Within DFT-r2SCAN, LiCaNp2O8 (C2/m) is found to have a formation energy of -2.9 eV per atom.

Within r2SCAN+rVV10, Lu2SeS2 (Immm) is found to have a formation energy of -2.3 eV per atom.

FeNi2Pt (P4/mmm) was studied in DFT-r2SCAN, where its formation energy equals -0.2 eV per atom.

Within DFT-r2SCAN, AgSbF6 (Fm-3m) is found to have a formation energy of -2.2 eV per atom.

NiMn5O4(BO3)2 (Pmc21) was studied in r2SCAN+U, where its formation energy equals -2.1 eV per atom.

Y4PTe3 (Cmmm) was studied in r2SCAN+rVV10, where its formation energy equals -1.7 eV per atom.

Within DFT-r2SCAN, Ca2ZnP2 (P21/c) is found to have a formation energy of -1.1 eV per atom.

RuAl4 (Cm) was studied in DFT-r2SCAN, where its formation energy equals -0.4 eV per atom.

Ho9CSb5O4 (P4/n) was studied in DFT-r2SCAN, where its formation energy equals -2.2 eV per atom.

Zn2In2Bi (P4/mbm) was studied in DFT-r2SCAN, where its formation energy equals 0.1 eV per atom.

Within r2SCAN+rVV10, Hg3ZnSe4 (I-42m) is found to have a formation energy of -0.4 eV per atom.

C20H18Fe3N4O18 (P-1) was studied in r2SCAN+rVV10, where its formation energy equals -0.7 eV per atom.

Rb3SnBr6 (R-3) was studied in r2SCAN+rVV10, where its formation energy equals -1.5 eV per atom.

Li8FeO6 (P-1) was studied in r2SCAN+U, where its formation energy equals -1.9 eV per atom.

Within r2SCAN+rVV10, BaAg6Bi2 (P4/mmm) is found to have a formation energy of -0.2 eV per atom.

Ca2Au7In (P-4m2) was studied in DFT-r2SCAN, where its formation energy equals -0.5 eV per atom.

PuO(OH) (P2_1/m) was studied in r2SCAN+U, where its formation energy equals -2.6 eV per atom.

Within DFT-r2SCAN, CsF4 (P2_1/c) is found to have a formation energy of -1.3 eV per atom.

Within DFT-r2SCAN, SrCa2B18 (P4/mmm) is found to have a formation energy of -0.5 eV per atom.

Cu2Au8Sn (Cmmm) was studied in DFT-r2SCAN, where its formation energy equals 0.0 eV per atom.

AgIn3Sn (Fmmm) was studied in DFT-r2SCAN, where its formation energy equals 0.1 eV per atom.

SrCuF6 (P-1) was studied in DFT-r2SCAN, where its formation energy equals -2.4 eV per atom.

Within r2SCAN+U, K3PuF6 (P21/c) is found to have a formation energy of -3.4 eV per atom.

Within DFT-r2SCAN, Ta2NbRu3 (P4/mmm) is found to have a formation energy of -0.3 eV per atom.

SrCuZrS3 (Cmcm) was studied in DFT-r2SCAN, where its formation energy equals -1.6 eV per atom.

C17H15N2O2 (Cc) was studied in r2SCAN+rVV10, where its formation energy equals 0.0 eV per atom.

Ca2AgUS5 (Cmc2_1) was studied in DFT-r2SCAN, where its formation energy equals -1.7 eV per atom.

FrHg3F7 (C2/m) was studied in DFT-r2SCAN, where its formation energy equals -1.8 eV per atom.

Within DFT-r2SCAN, Sc2HfZr (R3m) is found to have a formation energy of 0.1 eV per atom.

Within r2SCAN+rVV10, C13H12Br2N2Zn (P-1) is found to have a formation energy of -0.1 eV per atom.

Na5PoO6 (C2/m) was studied in DFT-r2SCAN, where its formation energy equals -1.4 eV per atom.

La3InTe2 (Immm) was studied in r2SCAN+rVV10, where its formation energy equals -1.4 eV per atom.